DFT results

r2SCAN + SOC gives electrons in BaZn(CO3)F2 (P63/m) a Seebeck coefficient at 600 K (doping 1e+18 per cm³) of -505 μV/K, a Seebeck coefficient at 600 K (doping 1e+19 per cm³) of -309 μV/K, a Seebeck coefficient at 600 K (doping 1e+20 per cm³) of -134 μV/K and a Seebeck coefficient at 600 K (doping 1e+21 per cm³) of -58 μV/K.